{"formula": "tetragonal Pt3HgIn2", "sg": "P4/mmm", "case": "+1.5% biaxial strain in the (001) plane", "xc": "BEEF-vdW", "remark": "doubtful: it relaxed to a cell whose proportions differ from the given one's by over 8%", "density of electronic states g(E) within roughly 0.2 eV on either side of the Fermi level [states/eV per atom]": 0.433, "energy relative to the unstrained structure [meV atom⁻¹]": 0.763, "direction-averaged in-plane stress σip (positive for tension) [GPa]": -0.372}
{"formula": "tetragonal RuCoCuAl", "sg": "P4mm", "case": "+6.75% shear strain between [001] and [110]", "xc": "HSE06", "remark": "doubtful: the run may have ended in a false, metastable or unconverged electronic or spin state", "density of electronic states g(E) within roughly 0.2 eV on either side of the Fermi level [states/eV per atom]": 0.334, "spin polarization ratio near the Fermi energy [%]": -41.18, "largest atomic spin magnetic moment [μ_B]": 1.758}
{"formula": "monoclinic VReSe3Te", "sg": "Pm", "case": "-1% biaxial strain in the (001) plane", "xc": "r²SCAN+D3(BJ)", "density of electronic states g(E) within roughly 0.2 eV on either side of the Fermi level [states/eV per atom]": 0.306, "energy relative to the unstrained structure [meV atom⁻¹]": 2.368, "direction-averaged in-plane stress σip (positive for tension) [GPa]": -1.870}
{"formula": "tetragonal MoRu2Ni", "sg": "P4/mmm", "case": "+1.6% uniaxial strain along [100]", "xc": "HSE06", "density of electronic states g(E) within roughly 0.2 eV on either side of the Fermi level [states/eV per atom]": 0.391, "mean magnitude of the group velocity on the Fermi surface [10⁵ m/s]": 7.176}
{"formula": "CrMn2Ni", "sg": "Fm-3m", "xc": "LDA (VWN)", "remark": "doubtful", "density of electronic states g(E) within roughly 0.2 eV on either side of the Fermi level [states/eV per atom]": 1.278, "mean magnitude of the group velocity on the Fermi surface [10⁵ m/s]": 2.006, "spin polarization ratio near the Fermi energy [%]": -32.61, "largest atomic spin magnetic moment [μ_B]": 2.724}
{"formula": "orthorhombic Zr2HgAl", "sg": "Amm2", "xc": "PBEsol", "density of electronic states g(E) within roughly 0.2 eV on either side of the Fermi level [states/eV per atom]": 0.999, "mean magnitude of the group velocity on the Fermi surface [10⁵ m/s]": 3.070, "relative energy vs. the P4/mmm polymorph [meV atom⁻¹]": 71.80}
{"formula": "Ru2FeAl", "sg": "Fm-3m", "case": "+1.6% biaxial strain in the (110) plane", "xc": "r²SCAN", "remark": "not the ground state", "density of electronic states g(E) within roughly 0.2 eV on either side of the Fermi level [states/eV per atom]": 0.730, "mean magnitude of the group velocity on the Fermi surface [10⁵ m/s]": 3.445, "spin polarization ratio near the Fermi energy [%]": 59.38, "largest atomic spin magnetic moment [μ_B]": 3.079, "orbital magnetic moment of the most magnetic element [μ_B]": 0.064, "energy relative to the unstrained structure [meV atom⁻¹]": 9.516}
{"formula": "PtCo4Pd", "sg": "P3m1", "case": "on the lattice of FeCo4Pd", "xc": "PBEsol", "density of electronic states g(E) within roughly 0.2 eV on either side of the Fermi level [states/eV per atom]": 0.787, "spin polarization ratio near the Fermi energy [%]": -52.98, "largest atomic spin magnetic moment [μ_B]": 1.724}